Simulation summary

When IrSc3 in Pnma, No. 62 is calculated with DFT-r2SCAN, the interband ε2 averaged over 800–2500 nm is 33. We ran DFT-r2SCAN on BIrZn in P2_1/m, No. 11 and found that its interband ε2 averaged over 800–2500 nm is 11. We ran DFT-r2SCAN on CTiV in P3m1, No. 156 and found that its interband ε2 averaged over 800–2500 nm is 33. We ran DFT-r2SCAN on Ge2NY4 in I4/mmm, No. 139 and found that its interband ε2 averaged over 800–2500 nm is 16. We ran DFT-r2SCAN on La3Pt2Si3 in Cmcm and found that its interband ε2 averaged over 800–2500 nm is 29. We ran DFT-r2SCAN on LaPtCuSn2 in P4/nmm and found that its interband ε2 averaged over 800–2500 nm is 19. We ran DFT-r2SCAN on B10La2Rh in Pbam, No. 55 and found that its interband ε2 averaged over 800–2500 nm is 13. We ran DFT-r2SCAN on Y4RhS3 in Cmmm and found that its interband ε2 averaged over 800–2500 nm is 19. When SrPtGe3 in I4mm is calculated with DFT-r2SCAN, the interband ε2 averaged over 800–2500 nm is 32. We ran DFT-r2SCAN on Cu2Ga3Sr in Cmcm, No. 63 and found that its interband ε2 averaged over 800–2500 nm is 31. When Ni10P3Zn in P-3m1, No. 164 is calculated with DFT-r2SCAN, the interband ε2 averaged over 800–2500 nm is 48. We ran DFT-r2SCAN on Pd6Pt2Sn in C2/m, No. 12 and found that its interband ε2 averaged over 800–2500 nm is 51. When BaScP in P4/nmm is calculated with r²SCAN+rVV10, the interband ε2 averaged over 800–2500 nm is 15. When Al6Au3Co in P3m1, No. 156 is calculated with DFT-r2SCAN, the interband ε2 averaged over 800–2500 nm is 21. We ran DFT-r2SCAN on Ba2InO6Sc in Fm-3m, No. 225 and found that its interband ε2 averaged over 800–2500 nm is 4.2. When Ag3Ba2PdSb4 in P-4m2, No. 115 is calculated with r²SCAN+rVV10, the interband ε2 averaged over 800–2500 nm is 25. When NTaTi in P3m1, No. 156 is calculated with DFT-r2SCAN, the interband ε2 averaged over 800–2500 nm is 37. When CGeTi2 in R-3m, No. 166 is calculated with DFT-r2SCAN, the interband ε2 averaged over 800–2500 nm is 26. We ran DFT-r2SCAN on Nb2RhTe4 in C2/m and found that its interband ε2 averaged over 800–2500 nm is 22. We ran DFT-r2SCAN on Al9BaRh2 in P6/mmm, No. 191 and found that its interband ε2 averaged over 800–2500 nm is 13. When IrMgSi in Pnma, No. 62 is calculated with DFT-r2SCAN, the interband ε2 averaged over 800–2500 nm is 20. We ran DFT-r2SCAN on Au5Pd6Pt in Cmmm, No. 65 and found that its interband ε2 averaged over 800–2500 nm is 40. When GaPd5Si in P4/mmm, No. 123 is calculated with DFT-r2SCAN, the interband ε2 averaged over 800–2500 nm is 27. We ran DFT-r2SCAN on Ag5As in Cmmm and found that its interband ε2 averaged over 800–2500 nm is 36.